Calculated properties

| formula | symmetry | method | result | expt. |
|---|---|---|---|---|
| monoclinic KNdP4O12 | P2_1 | r2SCAN shifted to the HSE06 gap | static refractive index n(0) 1.59; high-frequency relative permittivity 2.54; refractive index at 589 nm 1.61; long-wavelength Δn 0.008; optical anisotropy Δn (589 nm) 0.009; Abbe number 78 | refractive index = 1.6 (monoclinic) |
| ruarsite (RuAsS) | P21/c | r2SCAN shifted to the HSE06 gap | static refractive index n(0) 3.93; high-frequency relative permittivity 15.4; refractive index at 589 nm 5.09; long-wavelength Δn 0.105; optical anisotropy Δn (589 nm) 0.649; direct absorption edge (α = 1 μm⁻¹) 1.94 eV | - |
| monoclinic Sr2CaUS6 | P2_1/c | r2SCAN+rVV10 shifted to the HSE06 gap | static refractive index n(0) 2.39; high-frequency relative permittivity 5.70; refractive index at 589 nm 2.62; long-wavelength Δn 0.028; optical anisotropy Δn (589 nm) 0.040; direct absorption edge (α = 1 μm⁻¹) 2.68 eV | - |
| tetragonal RbBaNpS4 | I4mm | r2SCAN+rVV10 shifted to the HSE06 gap | static refractive index n(0) 2.50; high-frequency relative permittivity 6.25; refractive index at 589 nm 2.82; long-wavelength Δn 0.113; optical anisotropy Δn (589 nm) 0.452; direct absorption edge (α = 1 μm⁻¹) 1.57 eV | - |
| CaMn2(P2O7)2 | P1 | r2SCAN+U shifted to the HSE06 gap | static refractive index n(0) 1.75; high-frequency relative permittivity 3.05; refractive index at 589 nm 1.81; long-wavelength Δn 0.229; optical anisotropy Δn (589 nm) 0.309; Abbe number 13 | - |
| tetragonal ordered CuIn0.5Al0.5S2 | I-4 | r2SCAN shifted to the HSE06 gap | static refractive index n(0) 2.50; high-frequency relative permittivity 6.23; refractive index at 589 nm 2.80; long-wavelength Δn 0.014; optical anisotropy Δn (589 nm) 0.011; direct absorption edge (α = 1 μm⁻¹) 2.12 eV | - |
| tetragonal LuWO4 | I4_1/a | r2SCAN+U shifted to the HSE06 gap | static refractive index n(0) 2.22; high-frequency relative permittivity 4.91; refractive index at 589 nm 2.28; long-wavelength Δn 0.060; optical anisotropy Δn (589 nm) 0.139; direct absorption edge (α = 1 μm⁻¹) 1.89 eV | - |
| monoclinic C13H19NO4 | P2_1 | r2SCAN+rVV10 shifted to the HSE06 gap | static refractive index n(0) 1.67; high-frequency relative permittivity 2.80; refractive index at 589 nm 1.70; long-wavelength Δn 0.129; optical anisotropy Δn (589 nm) 0.143; Abbe number 39 | - |